Cd6Zn4S6Te3Se (P1)
functional: PET-OMAD-S (machine-learned potential)
bulk modulus B0: 56 GPa

hafnium titanium nitride (HfTi2N3) (P-3m1, no. 164), sodium substituting for hafnium, 1-in-4 replacement
functional: vdW-DF-cx
electronic density of states near the Fermi level (within about 0.4 eV): 0.329 states/eV per atom

Sr3ZrTi2O9 (P-3), Bi substituting for Ti, 1 in 6
functional: GGA-PBEsol
remark: doubtful
ΔE_sub: 8.37 eV

(110) zinc-blende GeSn surface, H-capped slab of thickness 11.0 Å
functional: GGA-PBE
CBM depth below vacuum: 4.18 eV

Ag3I2Na3O2 (P-4m2, no. 115), neutral oxygen interstitial, pure-element reservoirs, 30-atom supercell
functional: GGA-PBE
remark: doubtful: it includes the strain energy of another functional's geometry
defect formation energy: 0.73 eV

Ga6N5P (P31m, no. 157)
functional: r²SCAN
mean atomic volume: 12.6 Å3/atom

InSbSeTe2 (R3m, no. 160), free-standing 2D crystal, 2-layer-thick film
functional: revPBE+D3
remark: doubtful
ionization potential: 5.21 eV

nickel germanide (NiGe), slab model of the (001) surface, thickness ~9 Å, Si replacing the outermost Ge atoms
functional: r²SCAN
work function Φ: 4.43 eV